r2SCAN+rVV10 predicts that LiAuCl4 (C2/c) has an electron mass (at 10° from c) of 0.83 m_e, an electron mass (at 10° from the normal to the bc plane) of 0.95 m_e and an electron mass (along b) of 3.3 m_e.
r2SCAN gives monoclinic CuZnF₅ (C2/c, monoclinic) an electron mass (at 3° from [101]) of 1.7 m_e, an electron mass (at 3° from [10−1]) of 7.9 m_e and an electron mass (along b) of 12 m_e.